First-principles data

Sr2NpSe4 in Pbam, no. 55
functional: r2SCAN+rVV10
electron mass (along c): 4.4 m_e
electron mass (along a): 21 m_e

In2VO5 in Pna21, no. 33
functional: r2SCAN+U
electron mass (along c): 1.6 m_e
electron mass (along b): 11 m_e
electron mass (along a): 14 m_e

TlPuGeS3 in P21/m, no. 11
functional: r2SCAN+rVV10
electron mass (along b): 0.42 m_e
electron mass (at 13° from [101]): 3.1 m_e
electron mass (at 13° from [10−1]): 11 m_e

NaCrVO5 in C2/c, no. 15
functional: r2SCAN+U
electron mass (along c): 0.11 m_e
electron mass (normal to the bc plane): 7.6 m_e
electron mass (along b): 13 m_e

RbBiOsO6 in P312, no. 149
functional: DFT-r2SCAN
electron mass (in the ab plane): 2.0 m_e
electron mass (along c): 24 m_e

PaNS in P4/nmm, no. 129
functional: DFT-r2SCAN
electron mass (in the ab plane): 0.72 m_e
electron mass (along c): 1.8 m_e

Bi4GeTe7 in P-3m1, no. 164
functional: r2SCAN+rVV10
electron mass (in the ab plane): 0.23 m_e
electron mass (along c): 0.93 m_e
measured: electron mass 0.27 m_e (298 K, conductivity mass, strongly degenerate n-type, plasma-edge reflectivity)

Ba4SrTe5 in I4/mmm
functional: r2SCAN+rVV10
electron mass (in the ab plane): 0.33 m_e
electron mass (along c): 0.72 m_e

LaCu2PuO2Te2 in P4mm, no. 99
functional: DFT-r2SCAN
electron mass (in the ab plane): 17 m_e

biphosphammite (ammonium dihydrogen phosphate)
functional: DFT-r2SCAN
electron mass (in the ab plane): 0.51 m_e
electron mass (along c): 0.54 m_e

Ge2SeS in R3m
functional: r2SCAN+rVV10
electron mass (in the ab plane): 0.33 m_e
electron mass (along c): 0.42 m_e

YFePoO6 in P-31c
functional: r2SCAN+U
electron mass (in the ab plane): 0.95 m_e
electron mass (along c): 1.7 m_e

Ba6Bi2PN in P21/c, no. 14
functional: r2SCAN+rVV10
electron mass (at 6° from the normal to the ab plane): 0.52 m_e
electron mass (along b): 0.56 m_e
electron mass (at 6° from a): 1.2 m_e

Na2LiAsBr6 in R3, no. 146
functional: r2SCAN+rVV10
electron mass (in the ab plane): 5.5 m_e
electron mass (along c): 2.8 m_e

Na2UO4 in Pccn
functional: DFT-r2SCAN
electron mass (along c): 18 m_e
electron mass (along a): 22 m_e

BiXeF9 in P-1, no. 2
functional: r2SCAN+rVV10
electron mass (at 12° from [01−1]): 1.4 m_e
electron mass (at 7° from [011]): 2.0 m_e
electron mass (at 4° from the normal to the bc plane): 20 m_e

Y3PdO6 in R-3, no. 148
functional: DFT-r2SCAN
electron mass (in the ab plane): 11 m_e
electron mass (along c): 14 m_e

Na3CeSc2S6 in C2/m, no. 12
functional: DFT-r2SCAN
electron mass (along b): 0.81 m_e
electron mass (at 9° from the normal to the bc plane): 0.86 m_e
electron mass (at 9° from c): 1.1 m_e

K3NbO(HF2)F5 in C2/c, no. 15
functional: DFT-r2SCAN
electron mass (at 5° from [10−1]): 41 m_e

MgMn3TiO8 in P1, no. 1
functional: r2SCAN+U
electron mass (at 18° from a): 1.1 m_e
electron mass (at 11° from [111]): 2.4 m_e
electron mass (at 17° from [1−11]): 10 m_e

PdGa2I8 in C2/m, no. 12
functional: r2SCAN+rVV10
electron mass (along b): 2.5 m_e
electron mass (at 9° from [101]): 4.6 m_e
electron mass (at 24° from [10−1]): 27 m_e

K2(OH)Cl in P21/m, no. 11
functional: DFT-r2SCAN
electron mass (normal to the bc plane): 0.46 m_e
electron mass (along c): 0.49 m_e
electron mass (along b): 0.49 m_e

Sr2ScNpO6 in P21/c, no. 14
functional: DFT-r2SCAN
electron mass (along b): 9.8 m_e
electron mass (at 18° from the normal to the bc plane): 11 m_e

C9H10ClNO3S in P-1, no. 2
functional: r2SCAN+rVV10
electron mass (at 16° from [011]): 2.5 m_e
electron mass (at 4° from [01−1]): 4.9 m_e